## B4 Cd1 Li4 in P3̄m1, No. 164, (0001) face
r2SCAN results
electron work function: 2.47 eV

## NbNiB2 in Pnma, (102) surface, no spin
r2SCAN results
electron work function: 3.71 eV

## Al2 Pd5 Pr1 in I4/mmm, No. 139, (116) face
r2SCAN results
electron work function: 3.95 eV

## Al3 Pd2 Pr1 in P6/mmm, No. 191, (202̄1) face
r2SCAN results
electron work function: 3.84 eV

## SnP3 in R-3m, (0001) surface
r2SCAN results
electron work function: 4.68 eV

## Cu2 Pr1 Si2 in I4/mmm, No. 139, (101) face
r2SCAN results
electron work function: 2.63 eV

## Cu1 Ge2 La3 in Pnma, No. 62, (102) face
r2SCAN results
electron work function: 2.67 eV

## Bi1 Nb6 Sn1 in Pm3̄, No. 200, (111) face
PBEsol results
electron work function: 3.87 eV